{"formula": "MgO", "sg": "Fm-3m, cubic", "case": "recoiling Mg atom, struck atom coordinated to 6 O, 184 atoms per cell, 0 K, momentum transfer along [-1 0.09 0.76], 37° off the direction to a bonded atom, Mg lying 2.9 Å downrange at a lateral offset of 0.5 Å", "xc": "r2SCAN molecular dynamics", "remark": "this method missed its lab check in oxides; the damage is inferred, as a replacement chain ran right across the periodic cell; from the kinematics of one head-on collision with a free atom", "threshold Xe ion energy for any lasting displacement damage [eV]": 134, "minimum incident electron energy to transfer the threshold displacement energy (any surviving defect) [keV]": 520}
{"formula": "Sb₂Te₃", "case": "recoiling Sb atom, tetradymite, 6 × Te coordination, 140-atom box at 0 K, r2SCAN+rVV10 equilibrium lattice, recoil about 3° off [11-20] and 43° off a bond, impact parameter 0.2 Å to the Sb atom 4.3 Å downstream", "xc": "r2SCAN molecular dynamics", "remark": "not checked against measurements; from the kinematics of one head-on collision with a free atom", "threshold Xe ion energy for any lasting displacement damage [eV]": 7.25, "minimum incident electron energy to transfer the threshold displacement energy (any surviving defect) [keV]": 309}
{"formula": "AlF₃", "case": "recoiling Al atom, α-AlF₃, 6 F neighbours, 176-atom supercell at 0 K, PKA direction [1 -0.14 -0.86 -0.18], 22° from the closest bond direction, impact parameter 0.5 Å with the F atom 4.1 Å ahead", "xc": "r2SCAN molecular dynamics", "remark": "not checked against measurements; from the kinematics of one head-on collision with a free atom", "threshold Xe ion energy for any lasting displacement damage [eV]": 95.1, "minimum incident electron energy to transfer the threshold displacement energy (any surviving defect) [keV]": 457}